Simulation summary

Compound; System; Method; Largest angle subtended at Ti by F and N [°]
gaseous TiF3(NH3); name: amminetrifluorotitanium; ωB97X-D3(BJ); 100